Computed values

1. bixbyite indium(III) oxide (No. 206), carbon–vacancy defect pair (C_O–Va_O), charge +1, spin 1/2, about C1 symmetry, nucleus: In with 5 O at 2.18 to 2.26 Å and 1 C at 2.21 Å, 2.21 Å from the atom with the most spin: PBEsol on HSE06 geometries (remark: this charge is never the stable one) quadrupole coupling eQVzz/h of ¹¹⁵In -190 MHz, net spin on the atom (in its Voronoi cell) 0.008 electrons